## PtSnF6 in C2/m, at 300 K
r²SCAN+rVV10 results
lattice heat conductivity: 2.5 W m-1 K-1
monoisotopic lattice thermal conductivity: 2.5 W m-1 K-1
κL at 100 nm grain size: 2.1 W m-1 K-1
thermal diffusivity of the lattice: 1.0 mm²/s
constant-volume heat capacity: 2.41 MJ/(m³ K)
heat-capacity-weighted relative anharmonic linewidth (% of phonon frequency): 4.6